DFT results

| Compound | Space group | Method | Total magnetic moment per atom [μB per atom] |
|---|---|---|---|
| NaPuWO$_{4}$(SeO$_{4}$) | I$\bar{4}$, tetragonal | r2SCAN+U | 0.42 |